DFT results

(001) RhAg2F8 surface (space group C2/m, monoclinic), 8.7 Å film by HSE06 (remark: doubtful) => electron affinity 7.57 eV
(010) laurionite-type HPbOI surface, 6.3 Å film by r2SCAN+rVV10 => electron affinity 2.38 eV
K2GeF6 (space group Fm-3m), (110) surface, 5.8 Å film by HSE06 => electron affinity 1.54 eV
(10-10) Na3Sr3Sb2Bi surface (space group P-62m, hexagonal), 21.3 Å film by MS1 => electron affinity 2.10 eV
(101) Rb2PdBr4Cl2 surface (space group I4/mmm, tetragonal), 17.6 Å film by PBEsol => electron affinity 5.50 eV
In3GaPAs3 (space group P3m1), (11-20) surface, 8.4 Å film by HISS => electron affinity 3.64 eV
CaAgF4 (space group I41/a), (110) surface, 8.1 Å film by PBEsol => electron affinity 7.13 eV
(110) BaAgAlH6 surface (space group F-43m, cubic), 10.8 Å film by r²SCAN => electron affinity 3.61 eV
(110) GaAl2As3 surface (space group Cmc2_1, orthorhombic), 12.0 Å film by PBEsol => electron affinity 3.93 eV
(110) ScCuSSe surface (space group C2/m, monoclinic), 10.7 Å film by HSEsol => electron affinity 3.85 eV
(010) GaAlB2P4 surface (space group Cm, monoclinic), 3.5 Å film by r²SCAN => electron affinity 4.12 eV
(010) Ga2Al3P4As surface (space group Imm2, orthorhombic), 7.8 Å film by rSCAN => electron affinity 4.26 eV